DFT results

Formula & Space group & System & Theory & Result \\
\hline
zinc cyanamide & I-4m2 & - & an optimally tuned hybrid (PBE-based, with a spin-orbit correction) & calculated lowest direct band gap minus fundamental band gap from the optimally tuned hybrid 0.62 eV \\
Ca3As2O6 & P21/c & - & DFT (r2SCAN) & volume 15 Å³ per atom \\
Fe8Co7Pd & Pm-3m & - & DFT (r2SCAN) & G-modulus 98 GPa; E-modulus 251 GPa \\
NaCaGaNF & P4/nmm & - & DFT (r2SCAN) & formation energy -1.7 eV per atom \\
Sr3NdO4 & P2/c & - & r²SCAN+rVV10, from the optical spectrum & intraband plasma energy ħω_p 3.69 eV \\
GdV2O4 & Fddd & - & r²SCAN+U & G-modulus 71 GPa; E-modulus 188 GPa \\
MgNiO2 & I41/amd & temperature: 300 & r²SCAN+U & r2SCAN+U BTE 4ph share of heat-carrying phonon scattering at T = 300 K 5.7 %; r2SCAN+U BTE phonon MFP at 50% thermal conductivity accumulation at 300 K 397.0 nm; enhancement of lattice thermal conductivity by isotopic purification at 300 K (r2SCAN+U) 2.9 % \\
LiIn4P3TeS & R3m & - & r²SCAN+rVV10 & G-modulus 18 GPa; E-modulus 46 GPa \\
Mg3GeN(210) surface & Pm-3m & - & DFT (r2SCAN) & electron work function 3.9 eV \\
GaSi2P & R3m & temperature: 300, grain: 20 & DFT (r2SCAN) & phonon thermal conductivity along the c axis at 300 K from r2SCAN Boltzmann transport calculations 55.03 W/(m·K) \\
Zr5N6 & C2/m & - & DFT (r2SCAN) & G-modulus 147 GPa; E-modulus 360 GPa \\
Bi2TeF4(10-14) surface & R-3m & - & DFT (r2SCAN) & surface energy γ 0.2 J m⁻² \\
AgScSeS & R3m & - & r²SCAN+rVV10 & G-modulus 20 GPa; E-modulus 54 GPa \\
titanium pyrophosphate & Pc & - & r²SCAN+rVV10 & volume 13 Å³ per atom \\
Ba3PbO & P63/mmc & - & DFT (r2SCAN) & ρ 6.29 g cm⁻³; ΔE vs. competing phases 29 meV per atom; E_coh 3.92 eV per atom \\
Li4CuZnSi2 & P-4m2 & - & r²SCAN, for the best-conducting or the mean polarisation & lowest plasmon energy (best-conducting or mean polarization) 1.75 eV \\
Sc2Nb2VIn & P4/mmm & - & DFT (PBEsol) & volume 19 Å³ per atom \\
pyrochlore Pb2Rh2O7 & - & - & DFT (r2SCAN) & calculated lowest direct bandgap 0.75 eV \\
Cu2HfSe3 & C2/m & temperature: 300 & Boltzmann equation in r²SCAN+rVV10 & Tr(κL)/3 at 300 K from DFT (r2SCAN) and the Boltzmann transport equation 1.74 W/(m·K); smallest principal value of the lattice thermal conductivity tensor at 300 K from the Boltzmann transport equation with r²SCAN 1.13 W/(m·K); max/min LTC anisotropy at 300 K (DFT-r2SCAN + BTE) 1.93; ⟨Γ/ω⟩ (phonon BTE, r2SCAN, 300 K) 4.70 %; off-diagonal share of the lattice thermal conductivity at 300 K from r2SCAN Boltzmann transport 8.00 % \\
C14 Laves phase TmTc2 & - & - & DFT (r2SCAN) & ρ 11.32 g cm⁻³; density of states at the Fermi energy 1.11 per eV per atom \\
NaLi7Zn4Se4S4 & P3m1 & - & DFT (r2SCAN) & electronic dielectric constant 4.98; frequency of the softest optical mode at the Brillouin-zone center 64 cm⁻¹; top of the phonon spectrum at Γ with the LO–TO correction applied 455 cm⁻¹; mean polar phonon frequency 178 cm⁻¹ \\
BaBi2Co2O8 & R-3 & - & r²SCAN+U & ρ 6.94 g cm⁻³; ΔE vs. competing phases 225 meV per atom \\
PbBiTe2I & P21/m & - & HSE06+D3 & formation energy -0.4 eV per atom \\
Zr7I6Br8 & R3 & - & hybrid DFT (HSE06) & calculated lowest direct bandgap 1.15 eV \\